Simulation summary

## C4H10N2O2 (space group Pnma)
HSE06+D3 results
average electron effective mass: 2.10 m_0